Al(CH3CH(CH2)CH3)3 adsorbed on Al/Ni-terminated NiAl(110) precovered with 1.8 CH3CH(CH2)CH3 per nm², 1.64 nm² cell
functional: rev-vdW-DF2
remark: an adsorbed state may be short-lived
shortest bond from adsorbate Al to surface Ni: 2.67 Å
shortest bond from adsorbate Al to surface Al: 3.13 Å
longest Al-C bond length within the adsorbate: 2.05 Å
longest C-C bond length within the adsorbate: 1.55 Å